DFT results

formula & symmetry & method & ΔE_mix vs. P-3m1 MnHfSb2 and P-3m1 FeHfSb2 [meV/atom] & ν (Hill average) & speed of sound (longitudinal, polycrystalline) [km s⁻¹] & polycrystalline transverse sound velocity [km s⁻¹] & elastic Debye temperature θD [K] \\
\hline
Mn2FeHf3Sb6 & P-31m & DFT (PBEsol) & 25.21 & 0.276 & 3.892 & 2.165 & 260.7 \\